DFT results

At the HSE06 level, the (Sr(Hf) + Ba(Hf)) complex in monoclinic HfO2 in P2_1/c, monoclinic shows a binding energy Eb (positive = bound) for Ba(Hf)′′ + Sr(Hf)′′ → (Ba(Hf)–Sr(Hf))′′′′ of -0.43 eV.